According to ωB97M-V//ωB97X-D3(BJ), gaseous Si(CH2tBu)Cl2 (name: dichloro(neopentyl)silicon) (remark: not checked against measurements) has an adiabatic electron affinity of 2.32 eV.
According to r2SCAN-D4//ωB97X-D3(BJ), gaseous SnH3(tBu) (name: (tert-butyl)trihydridotin) (remark: not checked against measurements; the ion is at best metastable) has an adiabatic electron affinity of -0.18 eV and an anion vertical detachment energy of 0.96 eV.
According to ωB97M-V//ωB97X-D3(BJ), gaseous TaF3(SMe) (name: trifluoro(methanethiolato)tantalum) (remark: not checked against measurements) has an adiabatic electron affinity of 1.59 eV.
At the B2GP-PLYP-D3(BJ)//ωB97X-D3(BJ) level, gaseous Mo(EtCp)(CO) (name: carbonyl(ethylcyclopentadienyl)molybdenum) (remark: not checked against measurements; spin-contaminated; a ground state's spin is unsure; an electronic state is unsure) shows an adiabatic electron affinity of 0.66 eV.
According to PBE0-D3(BJ)//ωB97X-D3(BJ), gaseous C2Cl4 (name: tetrachloroethylene) (remark: this method's mean absolute error is over its lab check's limit) has an adiabatic electron affinity of 0.63 eV.
According to ωB97M-V//ωB97X-D3(BJ), gaseous AlMe2(CF3) (name: dimethyl(trifluoromethyl)aluminium) (remark: not checked against measurements) has an adiabatic electron affinity of 0.53 eV and an anion vertical detachment energy of 1.40 eV.
At the B2GP-PLYP-D3(BJ)//ωB97X-D3(BJ) level, gaseous NiPr (name: isopropylnitrene) shows an adiabatic electron affinity of 0.24 eV.
At the CCSD(T)//ωB97X-D3(BJ) level, gaseous HfMe (name: methylhafnium) (remark: not checked against measurements; more diffuse functions might bind the anion more; the ion is at best metastable) shows an adiabatic electron affinity of 0.12 eV and an anion vertical detachment energy of 0.14 eV.